| formula | symmetry | system | method | remark | result |
|---|---|---|---|---|---|
| (10-10) LaCl3 surface | - | reaction La* + 3 Cl* + NH3(g) → La vacancy + LaCl3(NH3)(g) at a top La atom (originally bonded to 8 Cl), 1.96 nm² cell | r²SCAN+rVV10 | not checked against measurements | overall reaction energy per atom removed 3.67 eV |
| cubic diamond (C) | - | W interstitial defect (W_i) | hybrid DFT (HSE06) | - | r_min(W–C), charge state q = +1 1.82 Å; r_min(W–C), charge state q = 0 1.74 Å; r_min(W–C), charge state q = -1 1.87 Å |
| AlSb | F-43m | Si on Sb's site, charge -1, no free-carrier scattering, 1e20 defects/cm³ | HSE06 (partly with r²SCAN force constants) + T-matrix and Boltzmann transport | the same calculation in r2SCAN missed its lab check on dopants that give free carriers; the defect's scattering is probably a little low | average rate of phonon scattering by defects at 0.5 THz from bond-stiffness changes alone 0.00087 ns⁻¹; average rate of phonon scattering by defects at 1 THz from bond-stiffness changes alone 0.026 ns⁻¹; average rate of phonon scattering by defects at 1.5 THz from bond-stiffness changes alone 0.43 ns⁻¹; average rate of phonon scattering by defects at 2 THz from bond-stiffness changes alone 2.3 ns⁻¹; average rate of phonon scattering by defects at 3 THz from bond-stiffness changes alone 2.6 ns⁻¹ |
| Si0.5Ge0.5(100)-(2×1), with one Cl on each dimer atom | - | etch step (*Ge)(*Si)SiCl2 + Cl2(g) → (*Si)SiCl3 + *GeCl (Cl2 breaking the Si-Ge back bond; once the site has reacted with 1 Cl2), 1.22 nm² cell | rev-vdW-DF2//r²SCAN+rVV10 | not checked against measurements; includes the strain of a crowded layer; one random arrangement of the alloy | E_ads before reaction (negative = bound) -0.18 eV; reaction energy relative to the separated reactants -1.65 eV |
| clean Cu(111) surface | - | reaction Zr(NMe2)4 → C8H23N4Zr* + H* (by C-H scission; Zr(NMe2)4 = tetrakis(dimethylamido)zirconium), 0.88 nm² cell | rev-vdW-DF2//r²SCAN+rVV10 | not checked against measurements | reaction energy from the separated reactants to the adsorbed products, with the surface annealed -0.93 eV |
| the fcc Ir(111) / about 20 Å of melt-quenched TaN / fcc Ir(111) junction | - | the lowest in energy of 3 small samples, listed from the bottom up, close-packed rows parallel, the two leads aligned | PBEsol + Landauer transport | the same calculation in r2SCAN missed its lab check on sharp joins of pure metals; a learned potential made the glass | resistance-area product 8.29 fΩ m²; mean probability of electron backscattering at the interface 94.1 %; Landauer conductance per unit cross-sectional area 0.1135 ×10¹⁵ S/m² |
| the gas-phase dissociative ionization e⁻ + SiHClBr → SiHBr + Cl⁺ + 2 e⁻ | - | - | ωB97M-V//ωB97X-D3(BJ) | not checked against measurements | thermodynamic threshold energy at 0 K 16.22 eV |
| amorphous indium gallium zinc oxide with an atomic ratio of In:Ga:Zn = 2:1:2 | - | O atom (bonded to 2 In and 2 Ga; 2.83 Å from the defect) at an O vacancy holding two H (charge 0; as two H on metals; the missing O was bonded to 1 In, 1 Ga and 2 Zn; nearest metals Zn at 2.0 Å, Zn at 2.0 Å, Ga at 2.5 Å, In at 2.8 Å and Zn at 3.1 Å) | LAK on r²SCAN geometries | such values missed their lab check; a learned potential made the glass; includes a lasting rearrangement of the glass | ¹⁷O quadrupolar coupling constant C_Q -2.41 MHz |
| free pair of neutral arsenic and antimony atoms | - | lowest electronic state found, head-on collision, by centre-of-mass energy | scalar-relativistic MP2 | not checked against measurements | r_min(E = 1 eV) 1.843 Å; r_min(E = 3 eV) 1.773 Å; r_min(E = 10 eV) 1.624 Å; r_min(E = 30 eV) 1.414 Å; r_min(E = 100 eV) 1.140 Å; r_min(E = 300 eV) 0.904 Å |
| reactant complex of the gas-phase reaction Ru(C2H5)Cp(CO)2 + C6H5OH → Ru(OC6H5)(C2H5)(CO)2 + CpH | - | singlet; second reactant: a molecular model of a phenolic hydroxyl; surface modeled: an oxidised carbon mask, or a resist | r²SCAN-D4//ωB97X-D3(BJ) | not checked against measurements | relative enthalpy at 298 K (vs. separated reactants) -29.8 kJ/mol |
| amorphous InGaZnO4 | - | In atom (bonded to 6 O; 2.92 Å from the defect) at interstitial H (charge -1; as a hydroxyl; nearest metals Zn at 2.5 Å, Zn at 2.6 Å, In at 2.6 Å, In at 2.8 Å and Ga at 2.9 Å) | LAK on r²SCAN geometries | such values missed their lab check, which had only other elements; a learned potential made the glass; metals trap two of the electrons, and in HSE06 such forms are almost never as stable as charge +1; includes a lasting rearrangement of the glass | QCC C_Q for In-115 132 MHz |
| O-precovered W(110) (θ = 0.5 ML, threefold hollows, 2×1 structure) | - | reaction MoF6 → MoF5* + F*, 1.13 nm² cell, gas at 10 Pa | transition-state theory on optB88-vdW//r²SCAN+rVV10 | r2SCAN+rVV10 missed its lab check on sticking probabilities; includes a rearrangement of the surface | Arrhenius activation energy at 250 °C, relative to the adsorbed state 0.10 eV; log10(k/s⁻¹) from the adsorbed state at 250 °C 11.8; log10 of the gross forward rate per site in s⁻¹ at 250 °C, not corrected for the reverse reaction 4.2 |
| tetragonal (P42/nmc) ZrO2 with Y on 6.25% of the cation sites and Nb on 6.25% of the cation sites | - | clamped to the polar phase's (001) plane at -2% biaxial strain, in its own lowest orientation, one quasi-random Zr28Y2Nb2O64 cell | DFT (LDA) | the same calculation in r2SCAN+rVV10 missed its lab check | film energy relative to the polar orthorhombic phase (Pca2_1) film -18.9 meV per formula unit |
| the reaction Ru(PF3)4* → Ru(PF3)3* + PF3* on Ru(0001) | - | - | r²SCAN+rVV10//rev-vdW-DF2 | the same calculation in rev-vdW-DF2 missed its lab check; the saddle has no imaginary mode on a rigid slab | activation energy (Ea) relative to the adsorbed reactant state 0.01 eV |
| gaseous GeH2Me | - | name: dihydrido(methyl)germanium | ωB97X-D3(BJ) | - | centre-to-ligand Ge–H distance 1.544 Å; distance between the germanium and carbon atoms 1.959 Å; bond angle ∠(C–Ge–H) 111 deg; angle subtended at Ge by two H atoms 109 deg |
| gaseous InMe2I | - | name: iododimethylindium | r²SCAN-D4//ωB97X-D3(BJ) | not checked against measurements; probably a little low, as the bonds to iodine come out too short | anion vertical detachment energy 1.83 eV |
| gas-phase ion-pair formation e⁻ + cyclopentanone → C5H7O⁺ (SMILES O=C1[CH]CCC1) (rearranged) + H⁻ + e⁻ | - | - | CCSD(T)//ωB97X-D3(BJ) | not checked against measurements | thermodynamic threshold energy at 0 K 10.59 eV |
| otherwise H-covered 4H-SiC(000-1) with bilayer steps | - | reaction NH2* → NH2(g) (desorption of a radical) at a surface Si atom at a step's edge, a neighbouring Si bears H, 2.62 nm² cell | r²SCAN+rVV10 | not checked against measurements | desorption energy 4.42 eV |
| HfSiO4 | I41/amd | N on O's site next to P on Si's site, charge -2, Cs symmetry, local vibrational mode: the 3rd highest of 3, in a phonon gap | PBEsol at r²SCAN's lattice | its lab check passed, but had no case like this | harmonic vibrational frequency 761 cm⁻¹ |
| clean (100) surface of silicon with p(2×2) ordering of buckled dimers | - | F atom (bonded to Si of the surface; one of 2 alike) of reacted XeF2 (split into Xe (with no bond to the surface) and 2 × F (on Si)), coverage 0.85 per nm² | r²SCAN+rVV10 | other products may be lower | r(F_ads–Si_surf) 1.61 Å; height h above the top non-H atom of the adsorbate-free slab 1.2 Å |
| (0001) surface of wurtzite CoO bearing 5.7 bridging OH groups per square nanometre, representing cobalt native oxide | - | reaction O-H* + Hf(NEtMe)4 → O-Hf(NEtMe)3* + HNEtMe (Hf(NEtMe)4 = tetrakis(ethylmethylamido)hafnium), 1.40 nm² cell | r²SCAN+rVV10 | this method missed its lab check on barriers; includes a rearrangement of the surface | activation barrier relative to the adsorbed state 0.26 eV |
| amorphous SiO2 with 4.1×10¹⁴ OH/cm² | - | reaction C3H9Si* + H2 → C3H10Si + H* at a full inhibitor layer of (dimethylamino)trimethylsilane (bound by SiMe3(NMe2) + H* → SiC3H9* + C2H7N; 2.8 per nm²), 1.45 nm² cell, gas at 10 Pa | transition-state theory on rev-vdW-DF2//r²SCAN+rVV10 | r2SCAN+rVV10 missed its lab check on layers' densities and losses; one patch of a glass that a learned potential made; the loss may only thin the layer; the slab has a lower form | log10 of the net rate per site in s⁻¹ at 150 °C, ignoring competing reactions -25.9; log10 of the net rate per site in s⁻¹ at 250 °C, ignoring competing reactions -20.4; log10 of the net rate per site in s⁻¹ at 350 °C, ignoring competing reactions -16.7; log10 of the net rate per site in s⁻¹ at 450 °C, ignoring competing reactions -14.0 |
| nitrogen-doped diamond (Fd-3m, 1.56% of C sites substituted, 2.8×10²¹ cm⁻³) | - | periodic array of neutral dopants, at the undoped r2SCAN lattice, site symmetry 3m, no spin-orbit coupling | TASK on r²SCAN geometries | not checked against measurements | doping-induced energy shift of the lowest VBM sublevel, minority spin -0.100 eV; spectral weight of the lowest-lying minority-spin level derived from the valence-band edge 66 %; shift due to doping of the second-lowest minority-spin level arising from the splitting of the valence band maximum (VBM) 0.159 eV; spectral weight of the next-to-lowest minority-spin level formed by the splitting of the top of the valence band 30 % |
| single copper adatom on Mo(110) whose surface layer is a quarter W | - | - | r²SCAN+rVV10 | the added element's arrangement is assumed | distance to the closest Mo atom at the transition state for the easiest surface hop 2.48 Å; adatom height at the transition state of the easiest hop, relative to the clean surface's outermost atom 2.01 Å; Bader charge in the transition state (TS) of the easiest hop -0.20 e; magnitude of the adatom's Hirshfeld spin moment at the transition state of the lowest-barrier hop 0.00 Bohr magnetons |
| R3m InGaZnO4 with 2.78% of the O atoms replaced by H (1.4×10²¹ cm⁻³) | - | crystal with Ga and Zn in separate layers, periodic array of neutral dopants, site beside 1 Ga and 3 Zn, at the undoped r2SCAN lattice, site symmetry m, no spin-orbit coupling | TASK on r²SCAN geometries | not checked against measurements | impurity scattering potential for electrons (rms matrix element times cell volume) at q = 0.73 Å⁻¹ and 1.51 eV from the conduction band edge 110 eV Å³ |
| F-covered Al3Ta(110) surface with Al termination (atomic F adlayer) | - | 1.4 nm² cell | optB88-vdW//rev-vdW-DF2 | not checked against measurements | average formation energy per adsorbate with respect to F2 gas, 0.7 adsorbates/nm² -4.47 eV; average formation energy per adsorbate with respect to F2 gas, 4.3 adsorbates/nm² -4.50 eV; average formation energy per adsorbate with respect to F2 gas, 6.5 adsorbates/nm² -4.48 eV; average formation energy per adsorbate with respect to F2 gas, 8.6 adsorbates/nm² -4.47 eV |
| amorphous Si3N4 with 4.3 NH2 and 4.3 NH per nm² | - | reaction N-H* + TaCl5 → N-TaCl4* + HCl, 1.16 nm² cell | rev-vdW-DF2//r²SCAN+rVV10 | not checked against measurements; its edge-sharing tetrahedra may be unusually reactive; one patch of a glass that a learned potential made; the slab has a lower form | E(separated products) − E(separated reactants) -0.61 eV |
| (Sc, F) co-substituted perovskite CaTiO3 (1 Sc on Ti sites and 1 F on O sites per 8 formula units) | - | lowest arrangement found, stress-free, space group P1, pseudocubic axes a ≤ b ≤ c, single domain at 0 K and fixed strain | DFT-PBEsol | the same calculation in r2SCAN+rVV10 missed its lab check; functionals disagree on how polar it is; the cell is polar, so this may be a frozen ferroelectric's response; r2SCAN+rVV10 overestimates undoped CaTiO3's permittivity | smallest principal component of the static permittivity tensor 98.3; principal static dielectric constant ε2 (ε1 ≤ ε2 ≤ ε3) 142; max. principal static k-value 225 |
| isolated neutral Na–Na atom pair | - | lowest electronic state found, relative to the separate atoms | scalar-relativistic PBE0 | not checked against measurements | interaction energy at a separation of 0.1 Å 9153.7 eV; interaction energy at a separation of 0.125 Å 6428.5 eV; interaction energy at a separation of 0.15 Å 4755.4 eV; interaction energy at a separation of 0.2 Å 2872.7 eV; interaction energy at a separation of 0.25 Å 1854.5 eV; interaction energy at a separation of 0.3 Å 1234.0 eV |
| zircon-type ZrSiO4 | - | W interstitial defect (W_i) | r²SCAN with HSE06 band edges | a lower state may be missing; an unsure finite-size correction | no-phonon line energy for electron trapping by the defect in charge state +5 3.40 eV; reorganization energy for electron capture by the q = +5 defect 0.64 eV; luminescence band width at 300 K for capture of an electron by the defect with charge +5 0.57 eV |
| chlorinated (-111) facet of m-HfO2 carrying 9.2 Cl per square nanometre | - | reaction Hf* + 4 Cl* + 2 N2H4(g) → Hf vacancy + HfCl4(N2H4)2(g) at a top Hf atom (originally bonded to 4 O and 3 Cl), 1.31 nm² cell | HSE06-D3(BJ)//r²SCAN+rVV10 | not checked against measurements; includes the strain of a crowded layer; may include a rearrangement of the surface | overall reaction energy per atom removed -0.30 eV |
| free pair of neutral phosphorus and zinc atoms | - | lowest electronic state found, relative to the separate atoms | scalar-relativistic r²SCAN | not checked against measurements | interaction energy at a separation of 1.1 Å 40.90 eV; interaction energy at a separation of 1.2 Å 26.83 eV; interaction energy at a separation of 1.3 Å 17.47 eV; interaction energy at a separation of 1.4 Å 11.14 eV; interaction energy at a separation of 1.5 Å 6.861 eV; interaction energy at a separation of 1.6 Å 4.003 eV |